{"formula": "reactant complex (RC) for the abstraction CoCl2(g) + SiCl3(g) → CoCl(g) + SiCl4(g)", "case": "triplet", "xc": "ωB97X-D3(BJ)", "scissile Co–Cl bond distance [Å]": 2.09, "cobalt-chlorine bond order from Mayer analysis for the bond that the reaction breaks": 1.00, "Si-Cl bond distance (bond that forms during the reaction) [Å]": 3.04, "Mayer bond order of the Si–Cl bond formed in the reaction": 0.13}